DFT results

## β-Si3N4 (P63/m), Sb on Si's site, net spin 0 μB at charge -1 and 1 μB at charge -2
DD-r²SCAN results
remark: it has rearranged away from the named sites; such values missed their lab check
emission width at 0 K (hole capture at charge -2): 0.56 eV

## GaN, substitutional Mn on the Ga site, M_tot = 4 μ_B at q = 0, M_tot = 5 μ_B at q = -1
DD-r²SCAN results
remark: such values missed their lab check
emission width at 0 K (electron capture at charge 0): 0.52 eV
emission width at 0 K (hole capture at charge -1): 0.44 eV

## monoclinic HfO2, substitutional Re on the Hf site, M_tot = 2 μ_B at q = +1, M_tot = 3 μ_B at q = 0
r²SCAN results
remark: a lower electronic state was found; such values missed their lab check
emission width at 0 K (electron capture at charge +1): 0.54 eV

## 4H-SiC, substitutional Pd on the Si site, Si_h site, net magnetic moment 2 μB when the charge is 0 and 3 μB when it is -1
HISS results
remark: such values missed their lab check
emission width at 0 K (electron capture at charge 0): 0.38 eV
emission width at 0 K (hole capture at charge -1): 0.36 eV

## cubic C (Fd-3m, no. 227), substitutional Ru dopant, M_tot = 1 μ_B at q = +1, M_tot = 0 μ_B at q = 0
HISS results
remark: such values missed their lab check
emission width at 0 K (electron capture at charge +1): 0.18 eV
emission width at 0 K (hole capture at charge 0): 0.16 eV

## alpha-quartz SiO2 (P3221), Os on Si's site, net spin 2 μB at charge +2 and 1 μB at charge +1
HSE results
remark: the spin is unsure; such values missed their lab check
emission width at 0 K (electron capture at charge +2): 0.59 eV

## zinc-blende SiGe (F-43m), interstitial C, an ordered alloy, net spin 0 μB at charge 0 and 1 μB at charge -1
r²SCAN results
remark: such values missed their lab check
emission width at 0 K (electron capture at charge 0): 0.03 eV
emission width at 0 K (hole capture at charge -1): 0.12 eV

## InGaZnO4 (P2/m), Pt on Ga's site, with its cations ordered, net spin 1 μB at charge +2 and 0 μB at charge +1
HSE results
remark: such values missed their lab check
emission width at 0 K (electron capture at charge +2): 0.47 eV

## diamond cubic Si (Fd-3m), Ag on Si's site, net spin 2 μB at charge +1 and 1 μB at charge 0
DD-r²SCAN results
remark: the spin is unsure; such values missed their lab check
emission width at 0 K (electron capture at charge +1): 0.09 eV
emission width at 0 K (hole capture at charge 0): 0.05 eV

## AlN, substitutional Ge on the N site, M_tot = 1 μ_B at q = 0, M_tot = 0 μ_B at q = -1
r²SCAN results
remark: such values missed their lab check
emission width at 0 K (electron capture at charge 0): 0.49 eV
emission width at 0 K (hole capture at charge -1): 0.47 eV